- B_ad on CoAl(110) (mixed Al/Co termination), most favorable site, 1.5 B atoms nm⁻²: BEEF-vdW on rescaled rev-vdW-DF2 geometries (remark: the same calculation in rev-vdW-DF2 missed its lab check on pure metals) adsorption energy of B relative to gas-phase BH3 − 3/2 H2 (negative = exothermic) -0.68 eV
- EtSH adsorbed on chlorinated α-Al2O3(0001), with 5.1 terminal Cl and 5.1 bridging OH per nm², adsorbed without dissociation, 0.73/nm²: r²SCAN+rVV10 surface deformation energy 0.42 eV, energy cost of distorting the adsorbate from its free geometry to its adsorbed geometry 0.01 eV, interaction energy (E_int) of the distorted fragments, adsorbate and surface -1.05 eV, nonlocal dispersion contribution to the adsorption energy -0.32 eV
- amorphous In-Zn mixed oxide with a molar In-to-Zn ratio of 2:1, O atom (of a hydroxyl; neighbours In at 2.11 Å (which has 5 O), In at 2.28 Å (6 O); H at 0.994 Å; 0.99 Å from the defect) at interstitial H (charge +1; as a hydroxyl; nearest metals Zn at 2.5 Å, In at 2.6 Å, In at 2.6 Å, Zn at 2.7 Å and In at 2.8 Å): r²SCAN with a full core hole (remark: such values missed their lab check; a learned potential made the glass) O K-edge absorption onset shift relative to the same atom without the defect 1.93 eV, centre-of-gravity shift of the O K-edge absorption spectrum with respect to the same atom in the defect-free cell 1.06 eV
- amorphous Ga-Zn mixed oxide with a molar Ga-to-Zn ratio of 1:2, Ga atom (bonded to 4 O; 3.44 Å from the defect) at interstitial H (charge -1; as H on metal; nearest metals Ga at 1.6 Å, Ga at 2.4 Å, Zn at 3.0 Å, Zn at 3.2 Å and Zn at 3.3 Å): r²SCAN (remark: such values missed their lab check; a learned potential made the glass; usually not the lowest form at this charge; includes a lasting rearrangement of the glass) nuclear quadrupole coupling constant C_Q of ⁷¹Ga 27.5 MHz, η_Q 0.49
- the reaction HI* → H* + I* on Al-terminated Al3Ta(110) precovered with 6.5 I per nm², 1.4 nm² cell: optB88-vdW//rev-vdW-DF2 (remark: not checked against measurements; the surface itself rearranges; the layer rearranges into a lower form than its reference; the layer rearranges into a higher form than its reference, and a lower one may exist; an adsorbed state may be short-lived; the layer has a lower arrangement that the search missed; the products may have a lower form, or attract) energy of reaction with all species adsorbed separately -0.16 eV
- (0001) surface of β-Si3N4 bearing 6.0 NH2 and 6.0 NH per square nanometer, band of the bend of NH bonded to two Si (the 3rd highest in wavenumber of 3 such; one mode per cell) at the reacting site after the step N-HfCl3* + NH3 → N-HfCl2(NH2)* + HCl (earlier: HfCl4 binds at N-H and loses Cl as HCl), slab model with a cell area of 1.5 nm²: r²SCAN+rVV10 (remark: the product may have lower forms; less sure, as it couples to atoms that were held) band composition (share of the assigned motion) 55 %
- amorphous In-Zn oxide (In:Zn = 1:2), Zn atom (bonded to 5 O; to 4 O without the defect; 2.34 Å from the defect) at interstitial H (charge +1; as a hydroxyl; nearest metals Zn at 2.3 Å, Zn at 2.5 Å, In at 2.7 Å, In at 2.7 Å and In at 2.7 Å): r²SCAN (remark: such values missed their lab check; a learned potential made the glass) ⁶⁷Zn quadrupole coupling C_Q (eQV_zz/h) -23.5 MHz, η_Q 0.70
- Al(C2H5)Cp adsorbed on Al/Cu-terminated θ-CuAl2(101): rev-vdW-DF2 shortest adsorbate-to-substrate Al–Cu bond distance 2.31 angstrom, minimum Al(ads)-Al(surf) bond distance 3.02 angstrom, shortest adsorbate-to-substrate C–Al bond distance 2.32 angstrom, maximum Al–C bond distance in the adsorbate 2.23 angstrom, max. C-C bond length (adsorbate) 1.53 angstrom